Task: estimate the r2SCAN+rVV10 result for Ba$_4$I$_2$SiTe [P2/m].
Answer: Bader volume averaged over Ba sites 31.5 Å3, Bader volume averaged over Si sites 53.2 Å3, Bader volume averaged over Te sites 55.7 Å3 and Bader volume averaged over I sites 57.2 Å3

Q: What does r2SCAN+rVV10 give for Ba$_3$SnTe$_4$ [P4/mmm]?
A: The Bader volume averaged over Ba sites is 29.0 Å3, the Bader volume averaged over Sn sites is 30.8 Å3 and the Bader volume averaged over Te sites is 51.9 Å3.

Task: estimate the r2SCAN+rVV10 result for C$_{12}$H$_{14}$Cl$_2$N$_2$OS [P$\bar{1}$].
Answer: Bader volume averaged over C sites 9.2 Å3, Bader volume averaged over H sites 6.2 Å3, Bader volume averaged over O sites 17.4 Å3, Bader volume averaged over N sites 13.8 Å3, Bader volume averaged over S sites 30.3 Å3 and Bader volume averaged over Cl sites 30.2 Å3

Q: What does r2SCAN give for BiInLa$_2$O$_7$ [Imma]?
A: The Bader volume averaged over La sites is 18.4 Å3, the Bader volume averaged over Bi sites is 12.9 Å3, the Bader volume averaged over In sites is 12.2 Å3 and the Bader volume averaged over O sites is 14.4 Å3.

Q: What does r2SCAN+rVV10 give for AgO$_8$S$_2$Se [C2/m]?
A: The Bader volume averaged over Ag sites is 19.1 Å3, the Bader volume averaged over Se sites is 15.3 Å3, the Bader volume averaged over S sites is 3.8 Å3 and the Bader volume averaged over O sites is 14.6 Å3.

Q: What does r2SCAN give for IrPt5 [Cmmm]?
A: The Bader volume averaged over Ir sites is 14.8 Å3 and the Bader volume averaged over Pt sites is 15.2 Å3.

Task: estimate the r2SCAN result for La$_6$PdRh$_4$ [I$\bar{4}$2m].
Answer: Bader volume averaged over La sites 24.0 Å3, Bader volume averaged over Rh sites 28.5 Å3 and Bader volume averaged over Pd sites 23.2 Å3

Task: estimate the r2SCAN result for BaRh$_2$Sn$_2$ [P2$_1$/c].
Answer: Bader volume averaged over Ba sites 28.4 Å3, Bader volume averaged over Rh sites 24.0 Å3 and Bader volume averaged over Sn sites 25.7 Å3

Task: estimate the r2SCAN result for As$_4$Ni$_2$Pd$_2$Ti$_3$ [Pm].
Answer: Bader volume averaged over Ti sites 10.3 Å3, Bader volume averaged over Ni sites 12.6 Å3, Bader volume averaged over Pd sites 18.2 Å3 and Bader volume averaged over As sites 19.9 Å3

Q: What does r2SCAN give for AlInSr [Ima2]?
A: The Bader volume averaged over Sr sites is 21.1 Å3, the Bader volume averaged over In sites is 34.1 Å3 and the Bader volume averaged over Al sites is 27.1 Å3.

Q: What does r2SCAN give for NbPd$_9$Y$_2$ [P4/mmm]?
A: The Bader volume averaged over Y sites is 13.1 Å3, the Bader volume averaged over Nb sites is 12.9 Å3 and the Bader volume averaged over Pd sites is 17.6 Å3.

Q: What does r2SCAN+U+rVV10 give for AuCuF$_5$ [C2/c]?
A: The Bader volume averaged over Cu sites is 9.8 Å3, the Bader volume averaged over Au sites is 17.1 Å3 and the Bader volume averaged over F sites is 12.8 Å3.